Compound  System  Theory  Remark  Result
a C dangling bond (backed by three Si) with added F near the interface of SiO2 on the polar faces of 4H-SiC  0.9 Å into the 4H-SiC from interface 2, the C face, (000-1), of 4H-SiC against SiO2  HISS  one site in one model; the site was built around H, so may be tight; a lower structure may be missing; not checked against measurements  energy required to remove the F atom to a free neutral atom at fixed defect charge 0 3.56 eV; binding energy relative to an isolated F atom (positive if bound) with the Fermi level at the 4H-SiC valence band maximum 3.56 eV; BE w.r.t. free F atom (positive = bound, midgap E$_F$ in 4H-SiC) 3.56 eV; E$_{bind}$(F) (isolated-atom reference, exothermic positive, E$_F$ = E$_{CBM}$ of 4H-SiC) 2.19 eV
substitutional N on the O site plus added F near the a-SiO$_2$/a-InGaZnO$_4$ heterointerface (interface model 2)  d$_{int}$ = 1.5 Å (in a-InGaZnO$_4$, from interface #1)  HSE  one site in one model; an unsure charge correction; includes a wider rearrangement of the stack; its depth differs with its charge; not checked against measurements  E$_b$(F) at E$_F$ = E$_V$ of a-InGaZnO$_4$ (vs. free F atom, E$_b$ > 0 means bound) 3.68 eV
oxygen-vacancy–fluorine complex near the interface of an amorphous Al$_2$O$_3$ film on amorphous InGaZnO$_4$  d$_{int}$ = 1.5 Å (in a-InGaZnO$_4$, from interface #1)  HISS  one site in one model; a nearby site is lower; a lower state of another sort isn't counted; a lower structure may be missing; not checked against measurements  E$_b$(F) at E$_F$ = E$_V$ of a-InGaZnO$_4$ (vs. free F atom, E$_b$ > 0 means bound) 2.74 eV; binding energy of F relative to a free F atom (positive if bound), Fermi level at midgap of amorphous InGaZnO$_4$ 4.51 eV
an O vacancy with added F near the interface of amorphous Al2O3 on amorphous In3GaZn2O8  0.4 Å into the amorphous Al2O3 from interface 2  r²SCAN  one site in one model; a nearby site is lower; a lower state of another sort isn't counted; includes a wider rearrangement of the stack; a lower structure may be missing; not checked against measurements  E$_b$(F) at E$_F$ = E$_V$ of a-In$_3$GaZn$_2$O$_8$ (vs. free F atom, E$_b$ > 0 means bound) 4.13 eV; binding energy of F relative to a free F atom (positive if bound), Fermi level at midgap of amorphous In$_3$GaZn$_2$O$_8$ 4.72 eV; detachment energy of fluorine as a free atom when the Fermi level lies at the conduction band edge of amorphous In$_3$GaZn$_2$O$_8$ 5.31 eV